Computed values

LAK on r2SCAN geometries gives an O atom (bonded to 4 In; 2.10 Å from the defect) at an O vacancy (charge +2; the missing O was bonded to 3 In and 1 Zn; nearest metals Zn at 1.9 Å, In at 1.9 Å, In at 2.6 Å, In at 2.9 Å and In at 3.0 Å) in amorphous InGaZnO_x (In/Ga/Zn molar ratio 3/1/2) (remark: such values missed their lab check; a learned potential made the glass) a ¹⁷O quadrupolar coupling constant C_Q of 2.72 MHz. rev-vdW-DF2//r2SCAN+rVV10 gives the reaction Pb* + 2 F* + Hacac(g) → Pb vacancy + PbF(acac)(g) + HF(g) at a top Pb atom (originally bonded to 7 F) on PbF2(111) in the β phase (surface area of 1.35 nm² per cell) (remark: r2SCAN+rVV10 missed its lab check on which materials etch; the vacancy's form may be peculiar to r2SCAN+rVV10) an overall reaction energy per removed atom of 3.03 eV. rev-vdW-DF2//r2SCAN+rVV10 predicts that the reaction Si-H* + AlMe3 → Si-AlMe2* + CH4 (ligand exchange on a hydrogen-ended surface) on hydrogen-terminated (100) surface of Si0.5Ge0.5 (2×1 reconstruction, one H per dimer atom) (A = 1.22 nm² per surface cell) (remark: not checked against measurements; one random arrangement of the alloy) has an activation energy from the adsorbed state of 0.89 eV, a transition-state energy relative to the separated reactants of 0.42 eV, an energy barrier of the reverse surface reaction, from adsorbed products of 1.30 eV and an energetic span of the reaction path, desorption included (largest rise from any state to a later one) of 0.89 eV. binary-encounter-Bethe (BEB) theory on Hartree-Fock orbitals with an ωB97M-V threshold gives gaseous Si(nBu)F2 (name: butyldifluorosilicon) (remark: not checked against measurements) a maximum total EI cross section of 14.4 Å² and an E(σ_max) for electron-impact ionization of 84 eV. PBEsol (partly with r2SCAN force constants) + T-matrix and Boltzmann transport gives zinc-site zirconium (Zr_Zn) in ZnInGaO4 (IGZO) (R3m, no. 160) (modeled as ordered, 1 x 10^20 defects per cm^3 of charge +2, ignoring phonon scattering by free carriers, mean over all directions) (remark: the same calculation in r2SCAN missed its lab check on dopants that give free carriers; the defect's scattering is probably a little low; the real, disordered material conducts heat much less well) a lattice thermal conductivity at 300 K with a boundary scattering length of 20 nm of 4.97 W m⁻¹ K⁻¹, a lattice thermal conductivity at 300 K with a boundary scattering length of 100 nm of 8.58 W m⁻¹ K⁻¹ and a lattice thermal conductivity at 300 K with a boundary scattering length of 1000 nm of 14.5 W m⁻¹ K⁻¹. PBEsol predicts that La-doped wurtzite Al0.75Sc0.25N with La on 12.5% of cation sites (zero stress, single Al30Sc12La6N48 SQS, homogeneous polarization switching via the nonpolar h-BN-like phase) (remark: not checked against measurements) has a ferroelectric switching barrier of 128.4 meV per formula unit, a reaction energy of polarization switching, E_final − E_initial, without dopant rearrangement of 15.4 meV per formula unit and a c-axis spontaneous polarization, half the polarization change on switching of 105.4 μC/cm2. LDA predicts that Sb-doped wurtzite AlN with Sb on 16.7% of cation sites (stress-free, Al40Sb8N48 SQS supercell, one configuration) (remark: the gap is narrow, which makes responses unsure) has a longitudinal acoustic velocity along c (open circuit) of 8.74 km s⁻¹. r2SCAN ΔSCF on HSE06 geometries gives an Al atom (bonded to 6 O at 1.82 to 2.25 Å; 2.6 Å into the amorphous Al2O3 from the interface) in a stack of amorphous Al2O3 film on ZnO(11-20) (remark: atoms' shifts narrowly missed their lab check; one small model of the interface; the frozen core made Al's shifts 12% off in test molecules) an Al 2p BE shift (reference: mean peak position inside the amorphous Al2O3 film) of -0.19 eV. CCSD(T)//ωB97X-D3(BJ) gives Ge(SH)⁻ formation through loss of neutral SH in DEA to gaseous Ge(SH)2 (remark: not checked against measurements) a 0 K thermochemical threshold energy of 2.24 eV. r2SCAN with semicore states gives an In atom (bonded to 6 O at 2.11 to 2.48 Å) in amorphous InGaZnO_x (In/Ga/Zn molar ratio 1/1/2) (no defects, quench #6) (remark: such values missed their lab check, which had only other elements; a learned potential made the glass) a ¹¹⁵In NQCC (C_Q) of 207 MHz. rev-vdW-DF2 predicts that the dissociation of adsorbed HCl into adsorbed Cl and H on Rh(111) with 7.9 preadsorbed CO per nm² (in-plane cell area 1.01 nm²) (remark: this method missed its lab check on clean surfaces' barriers; the clean surface's value is doubtful) has a coverage-induced shift of the transition-state energy from its clean-surface value, both relative to the gas phase of 0.24 eV. r2SCAN+rVV10 gives perovskite-type SrTiO3 in which barium replaces 1 of the strontium atoms in 4 formula units ((001) film at +1% biaxial strain, space group Pmm2) (remark: not checked against measurements; for one orientation of the dopants) a max. O displacement from ideal site of 0.04 Å.